{"compound": "AgAuSn8", "space_group": "C222", "method": "HSE12s", "calculated band gap [eV]": 0.00}
{"compound": "intermetallic NbRh", "space_group": "P4/mmm", "observed": "band gap 0 eV (L1_0, a metal, no gap)", "method": "DFT-r2SCAN", "calculated band gap [eV]": 0.00}
{"compound": "BaBi2S2O4", "space_group": "C2", "method": "GW (G₀W₀@HSE06)", "calculated band gap [eV]": 2.53}
{"compound": "rubidium silver aluminum chloride Rb₂AgAlCl₆", "space_group": "Fm-3m", "method": "HISS", "calculated band gap [eV]": 4.51}
{"compound": "K3RbAg2Sb2", "space_group": "Pm", "method": "HISS", "calculated band gap [eV]": 1.79}
{"compound": "barium zinc phosphide Ba₃Zn₂P₄", "space_group": "C2/m", "method": "DFT-HSE06", "calculated band gap [eV]": 0.23}
{"compound": "yttrium ruthenium silicide Y₂RuSi", "space_group": "Amm2", "method": "HISS", "calculated band gap [eV]": 0.00}
{"compound": "lithium strontium calcium antimonide Li₂SrCaSb₂", "space_group": "P-3m1", "method": "PBEsol+D3(BJ)", "calculated band gap [eV]": 0.46}
{"compound": "In₂Ga₂S₅Se", "space_group": "C2", "system": "under uniaxial strain of -4.5% in the [100] direction, other dimensions fixed", "method": "LAK", "calculated band gap [eV]": 1.41}
{"compound": "CdZn₃Se₂STe", "space_group": "Cm", "method": "DFT-HSE06", "calculated band gap [eV]": 1.20}
{"compound": "InAl₄SbAs₄", "space_group": "Imm2", "system": "biaxially strained by +1% in the (001) plane", "method": "DFT-HSE06", "calculated band gap [eV]": 1.63}
{"compound": "4H-silicon carbide", "system": "biaxially strained by +3% in the (10-10) plane", "observed": "unstrained SiC (4H, P63mc): band gap 3.26 eV (300 K)", "method": "MN12-SX", "calculated band gap [eV]": 2.87}